Calculated properties

bilayer of GaSe-type GaInS2 (S-In-Ga-S from the bottom) on GaSe sliding from AbbA BccB to AbbA CaaC stacking, stacking sequence read from the bottom up, capital letters denote anions, lattice-matched by strain by LDA (remark: not checked against measurements; the LDA lacks long-range dispersion) → interlayer binding energy (in AbbA CaaC stacking) 9.19 meV/Å²
a bilayer of PtSSe (Se-Pt-S from the bottom) on PtSe2 sliding from AbC AcB to AbC BaC stacking, sites lettered from the bottom, anions in capitals, strained to a common lattice by r²SCAN+rVV10 (remark: not checked against measurements) → interlayer binding energy in AbC BaC stacking 19.69 meV/Å², sliding energy barrier per unit cell out of AbC BaC stacking 23.38 meV per unit cell, sliding barrier per area out of AbC BaC stacking 2.031 meV/Å², sliding energy barrier per unit cell out of AbC AcB stacking 22.02 meV per unit cell, τ_max for interlayer sliding out of AbC BaC stacking 489 MPa
parallel bilayer of GaSe-type GaTe sliding from AbbA BccB to AbbA CaaC stacking, anion positions in capital letters, lowest atomic plane first by rev-vdW-DF2 (remark: not checked against measurements; sensitive to the choice of valence shells) → interlayer binding energy 15.59 meV/Å², energy barrier for interlayer sliding 19.96 meV per unit cell, interlayer sliding barrier per unit area 1.375 meV/Å², peak interlayer shear stress τ_max 293 MPa
a bilayer of GaSe-type In2SSe (S-In-In-Se from the bottom) sliding from AbbA BccB to AbbA CaaC stacking, sites lettered from the bottom, anions in capitals by optB86b-vdW (remark: not checked against measurements; sensitive to the choice of valence shells) → interlayer binding energy (in AbbA BccB stacking) 19.00 meV/Å², sliding barrier (out of AbbA BccB stacking) 21.05 meV per unit cell, sliding barrier per area (out of AbbA BccB stacking) 1.562 meV/Å², sliding barrier (out of AbbA CaaC stacking) 18.14 meV per unit cell, peak interlayer shear stress (out of AbbA BccB stacking) 340 MPa
a bilayer of WSiGeN4 (N-Si-N-W-N-Ge-N from the bottom) on MoSi2N4 sliding from AbBcBbA BaAcAaB to AbBcBbA CbBaBbC stacking, sites lettered from the bottom, anions in capitals, strained to a common lattice by LDA (remark: not checked against measurements; the LDA lacks long-range dispersion) → interlayer binding energy (in AbBcBbA BaAcAaB stacking) 12.86 meV/Å²
6L WS2 with layer sequence AbA–BcB–AbA–CaC–AbA–BcB (bottom to top), anion positions in capital letters, lowest atomic plane first by rev-vdW-DF2 (remark: not checked against measurements; this method probably binds layers somewhat too strongly) → layer-layer binding energy per vdW interface 22.58 meV/Å²
1L-HfSe2 on polar 1L-Al2Se3 (α-In2Se3 type), 1×1/1×1 interface, polar sheet strained to commensurability, its P toward HfSe2, contact on its CN = 4 side by rev-vdW-DF2 (remark: not checked against measurements; rough, as the gap is nearly or fully closed; sensitive to the choice of valence shells) → interlayer binding energy 18.70 meV/Å², vertical separation between the closest atomic planes of neighboring layers 3.120 angstrom
a 4-layer stack of GaSe in AbbA BaaB AccA CaaC stacking, sites lettered from the bottom, anions in capitals by r²SCAN+rVV10 (remark: not checked against measurements) → layer-layer binding energy per vdW interface 15.03 meV/Å², potential step (top vacuum minus bottom vacuum) -18.0 mV, 2D polarization Pz (+z upward, normal to the layers) -0.159 pC/m